Computed values

DFT (r2SCAN) gives TbAgTe2 [P212121] (temperature: 300) a lattice thermal conductivity along the most conductive direction at 300 K (BTE, r2SCAN) of 0.77 W/m·K, a direction-averaged phonon thermal conductivity of the isotopically pure crystal at 300 K from the Boltzmann transport equation with r2SCAN of 0.75 W/m·K, a 4-phonon to total scattering rate ratio for heat-carrying modes (phonon BTE, r2SCAN, 300 K) of 12 % and a thermal-conductivity-weighted median phonon mean free path at 300 K from r2SCAN BTE calculations of 32.9 nm. r2SCAN+U predicts that monoclinic LiNi₂CrO₄ [#10] has a ΔEf of -1.75 eV per atom. DFT (r2SCAN) predicts that Ca3B2N4 [Cmce] has a density ρ of 2.53 g/cm³, a decomposition energy ΔEd (compound minus competing phases) of -68 meV/atom and an atomisation energy per atom of 5.56 eV per atom. Measurements on Ca3B2N4 (β, cubic, Im-3m) find a density of 2.511 g/cm³ (calculated from X-ray cell). hybrid DFT (HSE06) gives orthorhombic ScBr₂F [#71] a computed minimum direct band gap of 4.23 eV.